Calculated properties

1. PdPt₅Zn₂ [Pbam], mercury replacing zinc (HgZn), 1 out of 8: DFT-HSE06 (remark: doubtful: it includes the strain energy of another functional's geometry) substitution energy 1.52 eV
2. Co₃PtRh [R3m]: DFT-r2SCAN volume 12.6 Å³ per atom
3. AgBa₄P [P2/m]: rSCAN density of states within about 0.4 eV of the Fermi level 0.965 states/eV per atom
4. Cu₉PdRh₂ [P4/mmm], nickel replacing copper (NiCu) (site 3 of 4), 1 out of 36: DFT-HSE06 (remark: doubtful: it includes the strain energy of another functional's geometry) substitution energy 0.38 eV